{"compound": "V2RuPd", "space_group": "P4/nmm", "method": "r2SCAN", "formation energy from the elements [eV atom⁻¹]": -0.28}
{"compound": "CaGa2N2", "space_group": "R-3m", "method": "r2SCAN", "formation energy from the elements [eV atom⁻¹]": -0.76}
{"compound": "BaAc4NiS4", "space_group": "Cmcm", "method": "r2SCAN", "formation energy from the elements [eV atom⁻¹]": -1.87}
{"compound": "La2MgPd2", "space_group": "P4/mbm", "method": "r2SCAN+rVV10", "formation energy from the elements [eV atom⁻¹]": -0.71}